[ωB97M-V//r2SCAN+rVV10] methylated amorphous SiO2 (a model of SiOCH), with 2.8 Si-CH3 and 1.4 OH per nm², reaction O-H* + SiH3(nBu) → O-SiH2(nBu)* + H2 (SiH3(nBu) = butylsilane), 1.45 nm² cell (remark: r2SCAN+rVV10 missed its lab check on barriers; one patch of a glass that a learned potential made; the slab may have a lower form): activation energy from the adsorbed state = 1.73 eV, ΔE‡ relative to the separated reactants = 1.04 eV